At the scalar-relativistic r²SCAN level, an isolated neutral Cr–Ba atom pair (lowest electronic state found, the interaction energy over the bare nuclei's repulsion) (remark: not checked against measurements) shows a screening function at an interatomic distance of 0.3 Å of 0.129, a screening function at an interatomic distance of 0.35 Å of 0.102, a screening function at an interatomic distance of 0.4 Å of 0.0818, a screening function at an interatomic distance of 0.45 Å of 0.0661, a screening function at an interatomic distance of 0.5 Å of 0.0527 and a screening function at an interatomic distance of 0.6 Å of 0.0341.

According to scalar-relativistic r²SCAN, an isolated pair of neutral Xe and Re atoms (lowest electronic state found, the interaction energy over the bare nuclei's repulsion) (remark: not checked against measurements; lacks spin-orbit coupling, which matters here) has a screening function at an interatomic distance of 3.25 Å of 8.56e-06, a screening function at an interatomic distance of 3.5 Å of 4.48e-06 and a screening function at an interatomic distance of 3.75 Å of 2.05e-06.

At the scalar-relativistic r²SCAN level, an isolated pair of neutral Co and Kr atoms (lowest electronic state found, the interaction energy over the bare nuclei's repulsion) (remark: not checked against measurements; r2SCAN's free Co atom has a configuration that isn't the lowest in CCSD(T)) shows a screening function at an interatomic distance of 0.9 Å of 0.0113, a screening function at an interatomic distance of 1 Å of 0.00771, a screening function at an interatomic distance of 1.1 Å of 0.00534, a screening function at an interatomic distance of 1.2 Å of 0.00374, a screening function at an interatomic distance of 1.3 Å of 0.00263 and a screening function at an interatomic distance of 1.4 Å of 0.00182.

At the scalar-relativistic r²SCAN level, an isolated neutral Zn–Ta atom pair (lowest electronic state found, the interaction energy over the bare nuclei's repulsion) (remark: not checked against measurements) shows a screening function at an interatomic distance of 0.8 Å of 0.0109 and a screening function at an interatomic distance of 0.9 Å of 0.00730.

According to scalar-relativistic r²SCAN, an isolated pair of neutral C and Mo atoms (lowest electronic state found, the interaction energy over the bare nuclei's repulsion) (remark: not checked against measurements) has a screening function at an interatomic distance of 1.5 Å of -0.00157.

According to scalar-relativistic r²SCAN, an isolated pair of neutral Na and K atoms (lowest electronic state found, the interaction energy over the bare nuclei's repulsion) (remark: not checked against measurements) has a screening function at an interatomic distance of 0.4 Å of 0.134, a screening function at an interatomic distance of 0.45 Å of 0.112, a screening function at an interatomic distance of 0.5 Å of 0.0921, a screening function at an interatomic distance of 0.6 Å of 0.0625, a screening function at an interatomic distance of 0.7 Å of 0.0443 and a screening function at an interatomic distance of 0.8 Å of 0.0329.

According to scalar-relativistic r²SCAN, an isolated neutral Xe–Tl atom pair (lowest electronic state found, the interaction energy over the bare nuclei's repulsion) (remark: not checked against measurements; lacks spin-orbit coupling, which matters here) has a screening function at an interatomic distance of 1.2 Å of 0.00311, a screening function at an interatomic distance of 1.3 Å of 0.00227, a screening function at an interatomic distance of 1.4 Å of 0.00167, a screening function at an interatomic distance of 1.5 Å of 0.00125, a screening function at an interatomic distance of 1.6 Å of 0.000934 and a screening function at an interatomic distance of 1.8 Å of 0.000532.

According to scalar-relativistic r²SCAN, an isolated neutral Ar–Bi atom pair (lowest electronic state found, the interaction energy over the bare nuclei's repulsion) (remark: not checked against measurements) has a screening function at an interatomic distance of 0.3 Å of 0.121, a screening function at an interatomic distance of 0.35 Å of 0.0952, a screening function at an interatomic distance of 0.4 Å of 0.0756, a screening function at an interatomic distance of 0.45 Å of 0.0606, a screening function at an interatomic distance of 0.5 Å of 0.0493 and a screening function at an interatomic distance of 0.6 Å of 0.0341.

According to scalar-relativistic r²SCAN, an isolated neutral Ga–Au atom pair (lowest electronic state found, the interaction energy over the bare nuclei's repulsion) (remark: not checked against measurements) has a screening function at an interatomic distance of 0.8 Å of 0.0115, a screening function at an interatomic distance of 0.9 Å of 0.00792, a screening function at an interatomic distance of 1 Å of 0.00553, a screening function at an interatomic distance of 1.1 Å of 0.00385, a screening function at an interatomic distance of 1.2 Å of 0.00263 and a screening function at an interatomic distance of 1.3 Å of 0.00176.

According to scalar-relativistic r²SCAN, an isolated neutral F–W atom pair (lowest electronic state found, the interaction energy over the bare nuclei's repulsion) (remark: not checked against measurements; lacks spin-orbit coupling, which matters here) has a screening function at an interatomic distance of 1.4 Å of 0.000273, a screening function at an interatomic distance of 1.5 Å of -0.000240 and a screening function at an interatomic distance of 1.6 Å of -0.000592.

According to scalar-relativistic r²SCAN, an isolated neutral Sc–Co atom pair (lowest electronic state found, the interaction energy over the bare nuclei's repulsion) (remark: not checked against measurements; r2SCAN's free Co atom has a configuration that isn't the lowest in CCSD(T)) has a screening function at an interatomic distance of 0.8 Å of 0.0155, a screening function at an interatomic distance of 0.9 Å of 0.0100, a screening function at an interatomic distance of 1 Å of 0.00642, a screening function at an interatomic distance of 1.1 Å of 0.00390, a screening function at an interatomic distance of 1.2 Å of 0.00214 and a screening function at an interatomic distance of 1.3 Å of 0.000969.

At the scalar-relativistic r²SCAN level, an isolated neutral Be–Ru atom pair (lowest electronic state found, the interaction energy over the bare nuclei's repulsion) (remark: not checked against measurements) shows a screening function at an interatomic distance of 0.4 Å of 0.114, a screening function at an interatomic distance of 0.45 Å of 0.0924, a screening function at an interatomic distance of 0.5 Å of 0.0755, a screening function at an interatomic distance of 0.6 Å of 0.0519, a screening function at an interatomic distance of 0.7 Å of 0.0360 and a screening function at an interatomic distance of 0.8 Å of 0.0246.